First-principles data

Q: What does DFT-PBEsol give for W substituting for Hf in Ti2HfCN2 (P3m1) (1 in 4)?
A: The near-Fermi-level density of states (DOS, window half-width ≈ 0.4 eV) is 0.362 states/eV per atom.

Q: What does DFT-PBEsol give for SnGe (R-3m)?
A: The near-Fermi-level density of states (DOS, window half-width ≈ 0.4 eV) is 0.180 states/eV per atom.

Q: What does DFT-PBEsol give for a neutral In vacancy in Cu3In2GaSe6 (P-4m2) (24-atom cell) (remark: doubtful)?
A: The net spin magnetization integrated over the cell is 0.923 Bohr magnetons.

Task: estimate the DFT (LDA) result for Ga substituting for Sn (site 2 of 4) in SnSTe (P3m1) (25% Ga).
Answer: near-Fermi-level density of states (DOS, window half-width ≈ 0.4 eV) 0.389 states/eV per atom

Task: estimate the MACE-MPA-0 (machine-learned potential) result for a neutral Ba-on-Sr antisite (next to 4 Ba and 4 Sr) in BaSr3 (Fm-3m) (32-atom cell, Ba-rich).
Answer: formation enthalpy 0.01 eV

Task: estimate the PBE0@PBE result for gallium(III) phosphide (GaP) (I-4m2) (biaxially strained by +2.4% in the (001) plane).
Answer: theoretical largest eigenvalue gap in the neighborhood of the Fermi level 2.464 eV and theoretical energy gap between occupied and unoccupied states 2.464 eV
In experiments on unstrained GaP (F-43m), the band gap is 2.24 eV (300 K).

Q: What does PBE+D3(BJ) give for a sheet of MoOS (P4/nmm) (1 layer)?
A: The cleavage energy is 0.57 J m⁻².

Q: What does rSCAN give for a (010) slab of In2AlAs2Sb (Imm2) (d_slab = 8.6 Å)?
A: The conduction band minimum below the vacuum level is 4.02 eV.

Task: estimate the HSEsol result for a sheet of InSbSe2Te (remark: doubtful).
Answer: conduction band minimum below the vacuum level 5.02 eV

Task: estimate the HSE06@PBE result for a (10-11) slab of ilmenite-type LN (R-3) (d_slab = 8.7 Å).
Answer: ionization potential (IP) 8.52 eV

Q: What does revTPSS give for a neutral phosphorus self-interstitial in TaNb5AsP5 (Cm) (36-site supercell, all Δμ = 0 relative to the elemental phases) (remark: doubtful: it includes the strain energy of another functional's geometry)?
A: The formation enthalpy is 2.76 eV.

Task: estimate the PW91 result for a (010) slab of AgAl3 (C2/m) (d_slab = 4.4 Å).
Answer: work function 4.30 eV